With r2SCAN on r2SCAN+rVV10 geometries, we obtain for a surface N atom (bonded to 3 Ga, and to F of the adsorbate; 0.1 Å below the adsorbate-free surface's top heavy atom) beside reacted SF6 (split into F3S (on N), F (on N) and 2 × F (on Ga)) on clean GaN(10$\bar{1}$0) surface (1.01 nm⁻² coverage) (remark: other products may be lower) an initial-state Bader charge of N (no core hole) of -0.80 e.
Calculations on a surface N atom (bonded to 2 H and Al, and to Al of the adsorbate; donating 2 H bonds to N; level with the adsorbate-free surface's top heavy atom) beside the adsorbed product of the step N-AlEt2* + N2H4 → N-AlEt(NHNH2)* + C2H6 (earlier: AlEt3 monomer binds at N-H and loses Et as C2H6) on AlN(10$\bar{1}$0) with one NH$_2$ on each surface Al atom and one H on each surface N atom (1.08 nm⁻² coverage) with r2SCAN on r2SCAN+rVV10 geometries (remark: the product may have lower forms) yield an initial-state Bader charge of N (no core hole) of -1.74 e and a final-state partial charge on N from Bader analysis, including the charge of the core hole of -1.49 e.
Calculations on an N atom (in C6H18N3Zr; bonded to 2 C and Zr; one of 2 alike) of the adsorbed product of the step O-H* + Zr(NMe2)4 → O-Zr(NMe2)3* + HNMe2 on chlorinated α-Al$_2$O$_3$(0001) slab with a terminal Cl density of 5.1 nm⁻² and a bridging OH density of 5.1 nm⁻² (0.73 nm⁻² coverage) with r2SCAN on r2SCAN+rVV10 geometries (remark: the product may have lower forms) yield an initial-state Bader charge of N (no core hole) of -1.26 e, a final-state partial charge on N from Bader analysis, including the charge of the core hole of -1.20 e, a core-hole-induced increase in the adsorbate's Bader electron count (overestimates CT) of 0.16 and a full span of initial-state N 1s XPS shifts within the set of like atoms (highest − lowest) of 0.09 eV.
With r2SCAN on r2SCAN+rVV10 geometries, we obtain for an N atom (bonded to 2 C and Si, and to Hf of the surface; one of 2 alike) of intact adsorbed SiH2(NEt2)2 on hydroxylated monoclinic HfO$_2$($\bar{1}$11) surface (2.3 terminal OH/nm², 2.3 bridging OH/nm²) (0.57 nm⁻² coverage) an initial-state Bader charge of N (no core hole) of -1.42 e, a final-state partial charge on N from Bader analysis, including the charge of the core hole of -1.28 e, a core-hole-induced increase in the adsorbate's Bader electron count (overestimates CT) of 0.20 and a full span of initial-state N 1s XPS shifts within the set of like atoms (highest − lowest) of 0.19 eV.
With r2SCAN, we obtain for the Hf-N pair (Hf$_\text{La}$–N$_\text{O}$) in hexagonal lanthanum(III) oxide in P$\bar{3}$m1, #164 (charge 0, on the O site with 4 La at 2.37 to 2.45 Å, atom: N with 1 Hf at 1.96 Å and 3 La at 2.39 Å, part of the defect) a ground-state partial charge on nitrogen from Bader analysis of -1.65 e.
With r2SCAN on r2SCAN+rVV10 geometries, we obtain for an N atom (bonded to 2 C and Zr, and to Zr of the surface; one of 2 alike) of intact adsorbed Zr(NMe2)4 on bare ($\bar{1}$11) surface of monoclinic ZrO$_2$ (0.75 nm⁻² coverage) (remark: at best metastable, as a reacted form is lower) an initial-state Bader charge of N (no core hole) of -1.32 e, a final-state partial charge on N from Bader analysis, including the charge of the core hole of -1.22 e, a core-hole-induced increase in the adsorbate's Bader electron count (overestimates CT) of 0.22 and a full span of initial-state N 1s XPS shifts within the set of like atoms (highest − lowest) of 0.28 eV.
With r2SCAN on r2SCAN+rVV10 geometries, we obtain for an N atom (bonded to 2 C and Ta) of intact adsorbed Ta(NtBu)(NEt2)3 on bare Si(100) in the p(2×2) buckled-dimer reconstruction (0.42 nm⁻² coverage) (remark: at best metastable, as a reacted form is lower) an initial-state Bader charge of N (no core hole) of -1.20 e, a final-state partial charge on N from Bader analysis, including the charge of the core hole of -1.16 e and a core-hole-induced increase in the adsorbate's Bader electron count (overestimates CT) of 0.35.
With r2SCAN on r2SCAN+rVV10 geometries, we obtain for a surface N atom (bonded to 4 Ta, and to Al of the adsorbate; 0.3 Å above the adsorbate-free surface's top heavy atom) beside intact adsorbed AlMe2(OiPr) on adsorbate-free cubic-phase TaN(100) with structural distortion (0.65 nm⁻² coverage) (remark: the thin slab distorts; the surface is metastable, as it has a lower form) an initial-state Bader charge of N (no core hole) of -1.82 e and a final-state partial charge on N from Bader analysis, including the charge of the core hole of -1.51 e.
With r2SCAN on r2SCAN+rVV10 geometries, we obtain for an N atom (in a molecule with no bond to the surface; bonded to 2 C and Hf; one of 4 alike) of intact adsorbed Hf(NEt2)4 on α-cristobalite SiO$_2$(101) surface with 2.4 OSi(CH3)3 and 2.4 OH groups per nm² (0.61 nm⁻² coverage) (remark: one of several forms of this termination) an initial-state Bader charge of N (no core hole) of -1.30 e, a final-state partial charge on N from Bader analysis, including the charge of the core hole of -1.21 e, a core-hole-induced increase in the adsorbate's Bader electron count (overestimates CT) of 0.05 and a full span of initial-state N 1s XPS shifts within the set of like atoms (highest − lowest) of 0.16 eV.